First-principles data

When CH3CHC(O)CHC adsorbed on Ru(0001) is calculated with rev-vdW-DF2, the shortest bond from adsorbate C to surface Ru is 2.01 Å, the shortest bond from adsorbate O to surface Ru is 2.03 Å, the longest C-C bond length within the adsorbate is 1.51 Å and the C-O bond length within the adsorbate is 1.32 Å.